{"compound": "rubidium thallium iodide (Rb2TlI3)", "space_group": "No. 71", "method": "LAK", "remark": "doubtful: it includes the strain energy of another functional's geometry", "E_form [eV per atom]": -1.6}